Calculated properties

| Compound | Symmetry | Case | Method | Result | experiment |
|---|---|---|---|---|---|
| Li$_{2}$MgC$_{2}$O$_{6}$ | P-1 | - | r2SCAN+rVV10 | density 2.60 g/cm^3; ΔE vs. competing phases 13 meV/atom; cohesive energy per atom 5.55 eV per atom | - |
| LiNiMn3F12 | Fdd2 | - | r2SCAN+U | density 3.76 g/cm^3 | - |
| La2Pt4InPb | P-3m1 | - | r²SCAN | density 12.79 g/cm^3; ΔE vs. competing phases 54 meV/atom; cohesive energy per atom 5.40 eV per atom; density of states at the Fermi level 0.45 per eV per atom | - |
| thallium bismuth sulfide TlBiS$_{3}$ | Pnma | - | r2SCAN+rVV10 | density 6.66 g/cm^3; ΔE vs. competing phases 96 meV/atom; cohesive energy per atom 3.13 eV per atom | - |
| LaAsF$_{8}$ | C2/c | - | r²SCAN | density 3.31 g/cm^3; cohesive energy per atom 4.50 eV per atom | - |
| Cs9Cr5O12Cl12 | I4/m | - | r2SCAN+U | density 3.11 g/cm^3; ΔE vs. competing phases 73 meV/atom | - |
| Dy2SeSCl2 | Pmm2 | - | vdW-DF3-opt2 | density 5.17 g/cm^3; ΔE vs. competing phases 46 meV/atom | - |
| BaSr2AlO4F | I4/mcm | - | r²SCAN | density 5.26 g/cm^3; ΔE vs. competing phases -12 meV/atom; cohesive energy per atom 5.75 eV per atom | - |
| calcium cobalt iron oxide Ca$_{2}$CoFeO$_{6}$ | P2$_{1}$/c | - | r2SCAN+U | density 4.54 g/cm^3; density of states at the Fermi level 0.019 per eV per atom | - |
| EuAsO4 | Cmcm | - | r²SCAN | density 5.44 g/cm^3; ΔE vs. competing phases 87 meV/atom; cohesive energy per atom 4.95 eV per atom | - |
| rubidium molybdenum oxide Rb$_{2}$Mo$_{4}$O$_{13}$ | C2/m | - | r²SCAN | density 4.43 g/cm^3; ΔE vs. competing phases 78 meV/atom; cohesive energy per atom 5.31 eV per atom | - |
| Gd2MnFeO6 | P21/c | - | r2SCAN+U+rVV10 | density 7.56 g/cm^3; ΔE vs. competing phases 18 meV/atom | - |
| yttrium indium nitride YInN$_{2}$ | R-3m | - | r²SCAN | density 7.08 g/cm^3; ΔE vs. competing phases 80 meV/atom; cohesive energy per atom 4.97 eV per atom | - |
| CoIBr | Cc | - | r2SCAN+U | density 4.18 g/cm^3; ΔE vs. competing phases 4 meV/atom | - |
| Na7LiTe | P4/nmm | - | GGA-PBE | density 1.60 g/cm^3; ΔE vs. competing phases 25 meV/atom; cohesive energy per atom 1.60 eV per atom; density of states at the Fermi level 0.35 per eV per atom | - |
| Ba-Au-Bi compound BaAuBi | F-43m | - | r2SCAN+rVV10 | density 9.13 g/cm^3; ΔE vs. competing phases 167 meV/atom; cohesive energy per atom 3.61 eV per atom; density of states at the Fermi level 0.02 per eV per atom | - |
| silver perrhenate | Imma | no spin | r²SCAN | density 6.42 g/cm^3; cohesive energy per atom 5.00 eV per atom | AgReO4 (I41/a): density 6.96 g/cm³ |
| FeAgOBr$_{2}$ | P2$_{1}$/m | - | r2SCAN+U+rVV10 | density 5.23 g/cm^3; ΔE vs. competing phases 56 meV/atom | - |
| GdPd3B | Pm-3m | - | r²SCAN | density 10.11 g/cm^3; cohesive energy per atom 5.09 eV per atom; density of states at the Fermi level 0.57 per eV per atom | - |
| cubic antiperovskite Ca$_{3}$GeO | Pm-3m | - | GGA-PBE | density 3.27 g/cm^3; ΔE vs. competing phases -12 meV/atom; cohesive energy per atom 4.08 eV per atom; density of states at the Fermi level 0.00 per eV per atom | - |
| gadolinium chromium oxide Gd$_{2}$CrO$_{4}$ | Cmce | - | r2SCAN+U | density 7.67 g/cm^3; ΔE vs. competing phases 80 meV/atom | - |
| KAu3As2 | P1 | no spin | r²SCAN | density 7.20 g/cm^3; cohesive energy per atom 3.07 eV per atom | - |
| iridium molybdenum oxide IrMoO$_{4}$ | P-42$_{1}$m | - | GGA-PBE | density 8.69 g/cm^3; ΔE vs. competing phases 188 meV/atom; cohesive energy per atom 5.67 eV per atom | - |
| gallium triiodide | P2$_{1}$/c | - | r2SCAN+D4 | density 4.48 g/cm^3; ΔE vs. competing phases -119 meV/atom | density 4.5 g/cm³ (monoclinic, 298 K) |